DFT results

* cadmium indium sulfide (CdIn2S4) (space group I4/m): PET-OMAD-S (machine-learned potential) lowest zone-centre optic mode frequency (negative when imaginary) -46.62 cm-1
* Ge2BiAsSe5 (space group Cm): DFT (PBEsol) lowest zone-centre optic mode frequency (negative when imaginary) -92.82 cm-1
* MgLaSn (space group P63/mmc): optB88-vdW density of states within about 0.2 eV of the Fermi energy 0.589 states/eV per atom
* Ba3OS2 (space group P-3m1): B1WC calculated minimum vertical band gap 3.166 eV
* AlClIBr (space group P1): HSE06+D3(BJ) calculated bandgap energy 4.24 eV
* CsCaBN2 (space group I-4m2): DFT (PBEsol) (remark: without LO-TO splitting) top zone-centre optical mode 1644 cm-1
* Hf-Ru compound Hf5Ru3 (space group P4/mmm): HSE06 hybrid DFT heat of formation -0.69 eV/atom
* GeSiC (space group Imm2), -3% uniaxial strain along [100]: HSE06 hybrid DFT calculated bandgap energy 0.00 eV